Calculated properties

Compound; Space group; Theory; Remark; Net moment [μB per atom]
Pb3GeTe4; R-3m; rev-vdW-DF2; -; 0.00
Gd2Au2Sn; #136; r²SCAN; the magnetic order is undecided; 0.01
SbF3 (antimony(III) fluoride); #217; r2SCAN+D4; -; 0.00
CsSiF5; #44; HSE; -; 0.00
NaLiS; Pnma; r2SCAN+rVV10; -; 0.00
LaPtIn; #62; GGA-PBE; -; 0.00
La2In2I; #194; GGA-PBE; -; 0.00
NaFe5O8; #216; r2SCAN+U; -; 1.07
TaO2F (tantalum dioxide fluoride); #63; r2SCAN+rVV10; -; 0.00
CoOF; Pmn21; r2SCANh; -; 0.00
Ba2CuOsO6; #139; r²SCAN; -; 0.26
Al2SnTe4; #15; r2SCAN+rVV10; -; 0.00
KScTi2O6; Pc; r2SCAN+U; -; 0.00
Be4BAs; I41/amd; r²SCAN; -; 0.00
Sr2(HF2)F5; #164; r²SCAN; -; 0.00
Heusler ScNi2Sn; -; r²SCAN; -; 0.00